Simulation summary

| crystal | method | remark | result |
|---|---|---|---|
| amorphous Si94B6 oxide | r2SCAN with HSE06's shift | a learned potential made the glass | theoretical Tauc gap 8.22 eV; n at 633 nm 1.462 |
| amorphous As20Ge17Se63 | r2SCAN with HSE06's shift | a learned potential made the glass; this method failed a lab check: Tauc gap, between like materials | theoretical Tauc gap 1.64 eV |